tetragonal Ag1 Bi1 O8 Se2 (space group I-4, tetragonal) | r²SCAN | silver electric field gradient (Vzz): 0.97 ×10²¹ V/m² | silver electric field gradient (EFG) asymmetry parameter: 0.00 | bismuth electric field gradient (Vzz): 5.71 ×10²¹ V/m² | bismuth electric field gradient (EFG) asymmetry parameter: 0.00 | abs(CQ) for Bi: 58.2 MHz | Bi NQR frequency ν_NQR (highest line): 9.71 MHz
tetragonal Ga1 Ir5 W4 (space group P4/mmm, tetragonal) | r²SCAN | C11: 680 GPa | C12: 112 GPa | C13: 220 GPa | C33: 507 GPa | C44: 191 GPa | C66: 111 GPa
triclinic C14H13AgF6N5P (space group P-1, triclinic) | r2SCAN+rVV10 | in-plane effective electron mass m*e,∥: 2.9 m_0 | electron density-of-states effective mass: 4.9 m_0 | NC (300 K): 2.7e+20 cm^-3 | energy separation to the next conduction band: 0.02 eV | hole effective mass: 23 m_0 | in-plane hole effective mass m*h,∥: 16 m_0
trigonal Fe8 Hf2 Ta1 Zr1 (space group P3m1, trigonal) | r²SCAN | Fermi-level DOS projected onto Hf 5d orbitals (per eV per Hf atom): 0.48 | Fermi-level DOS projected onto Zr 4d orbitals (per eV per Zr atom): 0.54 | Fermi-level DOS projected onto Ta 5d orbitals (per eV per Ta atom): 0.85 | Fermi-level DOS projected onto Fe 3d orbitals (per eV per Fe atom): 0.44